First-principles data

Formula	Theory	Remark	Result
one Sn atom on free-standing monolayer 1H-NbS2 with two S vacancies, one in each face and as close as they can be	r²SCAN+rVV10 on rev-vdW-DF2 geometries	not checked against measurements; noisy, as this method makes the sheet falsely magnetic	barrier to cross the sheet from its landing position 2.16 eV
Ag adatom on a free-standing 1H-MoS2 monolayer with a nearest-neighbour S divacancy in the top layer	rev-vdW-DF2 on r²SCAN+rVV10 geometries	not checked against measurements	permeation barrier through the sheet from the upper side, relative to the adsorption site where the atom lands 5.19 eV; out-of-plane diffusion barrier across the sheet from the bottom side, from the landing site 3.90 eV
single Fe atom on free-standing graphene with a six-atom vacancy (one ring removed) whose 6 edge atoms are each terminated by one H	RPBE on r²SCAN+rVV10 geometries	not checked against measurements; a lower path may be missing	barrier to cross the sheet from its landing position 1.12 eV
one Sn adatom on freestanding monolayer h-BN with a ring vacancy of six atoms whose 6 edge atoms each bear one H	HSE06+rVV10 on r²SCAN+rVV10 geometries	not checked against measurements; assumes that the spin changes freely	barrier to cross the sheet from its landing position 1.13 eV
one Al atom on suspended single-layer 1H-WS2 with one O substituting for S on the upper side	rev-vdW-DF2 on r²SCAN+rVV10 geometries	not checked against measurements	permeation barrier through the sheet from the upper side, relative to the adsorption site where the atom lands 4.96 eV; out-of-plane diffusion barrier across the sheet from the bottom side, from the landing site 4.34 eV
one Rh atom on a free-standing octahedral (1T) ZrS2 monolayer missing one S atom from the upper face and a nearest S atom from the lower face	HSE06+rVV10 on r²SCAN+rVV10 geometries	not checked against measurements; the empty opening is metastable; leaving the opening costs more	barrier to cross the sheet from its landing position 1.22 eV
single Na atom on freestanding monolayer h-BN with a tetravacancy (one N and its three nearest neighbours missing)	RPBE on r²SCAN+rVV10 geometries	not checked against measurements; leaving the opening costs more; this method shows no barrier at that structure	barrier to cross the sheet from its landing position -0.02 eV
K adatom on free-standing 1L 1H-WS2 with a V_W + 3V_S defect complex of adjacent sites, cut from the upper face	rev-vdW-DF2 on r²SCAN+rVV10 geometries	not checked against measurements	permeation barrier through the sheet from the upper side, relative to the adsorption site where the atom lands 3.30 eV; out-of-plane diffusion barrier across the sheet from the bottom side, from the landing site 3.32 eV
single Sc atom on a pristine 2D GaS sheet, one monolayer thick and freestanding	r²SCAN+rVV10	not checked against measurements; a trap on the path costs more to leave; the highest hop lies on one face, not in the crossing	barrier to cross the sheet from its landing position 0.14 eV
one Li atom on a defect-free, freestanding hexagonal SiO2 bilayer	rev-vdW-DF2 on r²SCAN+rVV10 geometries	not checked against measurements	barrier to cross the sheet from its landing position 0.64 eV
single Pt adatom on free-standing graphene containing a reconstructed V2(555-777) divacancy	RPBE on r²SCAN+rVV10 geometries	not checked against measurements	barrier to cross the sheet from its landing position 3.30 eV
Bi adatom on free-standing 1L 1H-MoS2 with one V_Mo point defect	HSE06+rVV10 on r²SCAN+rVV10 geometries	not checked against measurements; a trap on the path costs more to leave; assumes that the spin changes freely; leaving the opening costs more	barrier to cross the sheet from its landing position 1.02 eV
In single atom on pristine 1T-phase SnS2 monolayer, free-standing	r²SCAN+rVV10	not checked against measurements; may not be converged	barrier to cross the sheet from its landing position 3.65 eV; ΔE‡ for passage through the sheet from the most stable site 3.86 eV
Ca adatom on free-standing 1L 1H-MoS2 with a V_Mo + 3V_S defect complex of adjacent sites, cut from the upper face	HSE06+rVV10 on r²SCAN+rVV10 geometries	not checked against measurements; leaving the opening costs more	permeation barrier through the sheet from the upper side, relative to the adsorption site where the atom lands 1.11 eV; out-of-plane diffusion barrier across the sheet from the bottom side, from the landing site 1.11 eV
one In atom on free-standing monolayer 1H-TaS2 with O in place of one S of the upper face	r²SCAN+rVV10 on rev-vdW-DF2 geometries	not checked against measurements; noisy, as this method makes the sheet falsely magnetic	permeation barrier through the sheet from the upper side, relative to the adsorption site where the atom lands 5.22 eV; out-of-plane diffusion barrier across the sheet from the bottom side, from the landing site 5.06 eV
lone Sn adatom on a suspended 1H-MoS2 sheet, one layer thick, where the three S columns around one ring are vacant	rev-vdW-DF2 on r²SCAN+rVV10 geometries	not checked against measurements; leaving the opening costs more	barrier to cross the sheet from its landing position 2.21 eV